DFT results

[PBEsol] CsCl-type CuY, wavelength: 555, thickness: 10: CIE 1976 colour parameter b* = 8, chroma C* = 8, solar absorptance of a flat surface = 40 %, visible light transmission (VLT) at 10 nm film thickness = 45 %, width of the photon-energy interval showing hyperbolic behaviour = 0.00 eV, 555 nm reflectivity contrast between light polarizations = 0 points
[r2SCAN] Bi3Pt3Li4 in Imm2, wavelength: 633, thickness: 10: CIE 1976 colour parameter b* = 33, chroma C* = 34, solar absorptance of a flat surface = 35 %, visible light transmission (VLT) at 10 nm film thickness = 60 %, width of the photon-energy interval showing hyperbolic behaviour = 0.00 eV, 633 nm reflectivity contrast between light polarizations = 4 points
[PBEsol] TcKO3 in Pm-3m, wavelength: 633, thickness: 20: CIE 1976 colour parameter b* = -21, chroma C* = 68, solar absorptance of a flat surface = 36 %, T_vis (20 nm film) = 86 %, width of the photon-energy interval showing hyperbolic behaviour = 0.00 eV
[r2SCAN] zirconium silicon sulfide in P4/nmm, wavelength: 827, thickness: 10: CIE 1976 colour parameter b* = 2, chroma C* = 3, solar absorptance of a flat surface = 54 %, visible light transmission (VLT) at 10 nm film thickness = 29 %, width of the photon-energy interval showing hyperbolic behaviour = 0.34 eV, 827 nm reflectivity contrast between light polarizations = 7 points
[r2SCAN] AuAgRa in P-6m2, wavelength: 633, thickness: 10: CIE 1976 colour parameter b* = 4, chroma C* = 6, solar absorptance of a flat surface = 46 %, visible light transmission (VLT) at 10 nm film thickness = 35 %, width of the photon-energy interval showing hyperbolic behaviour = 0.00 eV, 633 nm reflectivity contrast between light polarizations = 26 points
[PBEsol] Ag2Pt4Mg4Ge5 in I-4, wavelength: 633, thickness: 10: CIE 1976 colour parameter b* = 34, chroma C* = 34, solar absorptance of a flat surface = 30 %, visible light transmission (VLT) at 10 nm film thickness = 51 %, width of the photon-energy interval showing hyperbolic behaviour = 0.00 eV, 633 nm reflectivity contrast between light polarizations = 1 points
[PBEsol] ZnPdMg2 in Fm-3m, wavelength: 633, thickness: 10: CIE 1976 colour parameter b* = 4, chroma C* = 5, solar absorptance of a flat surface = 21 %, visible light transmission (VLT) at 10 nm film thickness = 25 %, width of the photon-energy interval showing hyperbolic behaviour = 0.00 eV, 633 nm reflectivity contrast between light polarizations = 0 points
[r2SCAN] BaCuAu in P63/mmc, wavelength: 633, thickness: 10: CIE 1976 colour parameter b* = -1, chroma C* = 7, solar absorptance of a flat surface = 48 %, visible light transmission (VLT) at 10 nm film thickness = 40 %, width of the photon-energy interval showing hyperbolic behaviour = 0.00 eV, 633 nm reflectivity contrast between light polarizations = 25 points
[r2SCAN] MoK2Ge2 in R-3, wavelength: 555, thickness: 200: CIE 1976 colour parameter b* = 8, chroma C* = 9, solar absorptance of a flat surface = 60 %, visible light transmission (VLT) at 200 nm film thickness = 0.0 %, width of the photon-energy interval showing hyperbolic behaviour = 0.45 eV, 555 nm reflectivity contrast between light polarizations = 5 points
[r2SCAN] AlZnLi in Imma, wavelength: 200, thickness: 10: CIE 1976 colour parameter b* = 0.00, chroma C* = 2, solar absorptance of a flat surface = 29 %, visible light transmission (VLT) at 10 nm film thickness = 10 %, width of the photon-energy interval showing hyperbolic behaviour = 0.00 eV, 200 nm reflectivity contrast between light polarizations = 5 points
[PBEsol] SnPdMg in F-43m, wavelength: 633, thickness: 10: CIE 1976 colour parameter b* = 57, chroma C* = 57, solar absorptance of a flat surface = 23 %, visible light transmission (VLT) at 10 nm film thickness = 72 %, width of the photon-energy interval showing hyperbolic behaviour = 0.00 eV, 633 nm reflectivity contrast between light polarizations = 0 points
[PBE] Na2AuC6 in P-3m1, wavelength: 633, thickness: 10: CIE 1976 colour parameter b* = -25, chroma C* = 26, solar absorptance of a flat surface = 56 %, T_vis (10 nm film) = 87 %, width of the photon-energy interval showing hyperbolic behaviour = 0.77 eV
[r2SCAN] TiHf2Sb in I-4, wavelength: 633, thickness: 10: CIE 1976 colour parameter b* = 5, chroma C* = 5, solar absorptance of a flat surface = 46 %, visible light transmission (VLT) at 10 nm film thickness = 25 %, width of the photon-energy interval showing hyperbolic behaviour = 0.00 eV, 633 nm reflectivity contrast between light polarizations = 0 points
[PBEsol] MgPd2Pb in Fm-3m, wavelength: 633, thickness: 10: CIE 1976 colour parameter b* = -14, chroma C* = 14, solar absorptance of a flat surface = 37 %, visible light transmission (VLT) at 10 nm film thickness = 42 %, width of the photon-energy interval showing hyperbolic behaviour = 0.00 eV, 633 nm reflectivity contrast between light polarizations = 0 points
[PBEsol] AgPdMg2 in Fm-3m, wavelength: 633, thickness: 10: CIE 1976 colour parameter b* = -1, chroma C* = 16, solar absorptance of a flat surface = 19 %, visible light transmission (VLT) at 10 nm film thickness = 47 %, width of the photon-energy interval showing hyperbolic behaviour = 0.00 eV, 633 nm reflectivity contrast between light polarizations = 0 points
[PBEsol] Cd3Ag4Mg in R-3m, wavelength: 633, thickness: 10: CIE 1976 colour parameter b* = -3, chroma C* = 3, solar absorptance of a flat surface = 18 %, visible light transmission (VLT) at 10 nm film thickness = 24 %, width of the photon-energy interval showing hyperbolic behaviour = 0.00 eV, 633 nm reflectivity contrast between light polarizations = 5 points
[r2SCAN] Y2TeSe3 in Imm2, wavelength: 633, thickness: 10: CIE 1976 colour parameter b* = 19, chroma C* = 19, solar absorptance of a flat surface = 63 %, visible light transmission (VLT) at 10 nm film thickness = 76 %, width of the photon-energy interval showing hyperbolic behaviour = 1.89 eV, 633 nm reflectivity contrast between light polarizations = 41 points
[r²SCAN+rVV10] PtTe in R-3m, wavelength: 633, thickness: 10: CIE 1976 colour parameter b* = 6, chroma C* = 7, solar absorptance of a flat surface = 37 %, visible light transmission (VLT) at 10 nm film thickness = 23 %, width of the photon-energy interval showing hyperbolic behaviour = 0.00 eV, 633 nm reflectivity contrast between light polarizations = 6 points
[PBEsol] AlIr2Sc in Fm-3m, wavelength: 633, thickness: 10: CIE 1976 colour parameter b* = 27, chroma C* = 27, solar absorptance of a flat surface = 43 %, visible light transmission (VLT) at 10 nm film thickness = 30 %, width of the photon-energy interval showing hyperbolic behaviour = 0.00 eV, 633 nm reflectivity contrast between light polarizations = 0 points
[PBEsol] Cu3S8 in R-3, wavelength: 633, thickness: 200: CIE 1976 colour parameter b* = -22, chroma C* = 26, solar absorptance of a flat surface = 52 %, visible light transmission (VLT) at 200 nm film thickness = 4 %, width of the photon-energy interval showing hyperbolic behaviour = 0.00 eV, 633 nm reflectivity contrast between light polarizations = 3 points
[PBEsol] Pd3CaP in Pm-3m, wavelength: 800, thickness: 10: CIE 1976 colour parameter b* = -3, chroma C* = 3, solar absorptance of a flat surface = 53 %, visible light transmission (VLT) at 10 nm film thickness = 43 %, width of the photon-energy interval showing hyperbolic behaviour = 0.00 eV, 800 nm reflectivity contrast between light polarizations = 0 points
[PBEsol] CaMg7B2 in P3m1, wavelength: 633, thickness: 10: CIE 1976 colour parameter b* = 1, chroma C* = 2, solar absorptance of a flat surface = 13 %, visible light transmission (VLT) at 10 nm film thickness = 33 %, width of the photon-energy interval showing hyperbolic behaviour = 0.00 eV, 633 nm reflectivity contrast between light polarizations = 4 points
[PBEsol] Sn4IrHf in P4/nbm, wavelength: 633, thickness: 10: CIE 1976 colour parameter b* = -2, chroma C* = 3, solar absorptance of a flat surface = 42 %, visible light transmission (VLT) at 10 nm film thickness = 21 %, width of the photon-energy interval showing hyperbolic behaviour = 0.00 eV, 633 nm reflectivity contrast between light polarizations = 3 points
[PBEsol] Ti4CNF4 in P2/m, wavelength: 633, thickness: 10: CIE 1976 colour parameter b* = 7, chroma C* = 7, solar absorptance of a flat surface = 44 %, visible light transmission (VLT) at 10 nm film thickness = 44 %, width of the photon-energy interval showing hyperbolic behaviour = 1.50 eV, 633 nm reflectivity contrast between light polarizations = 9 points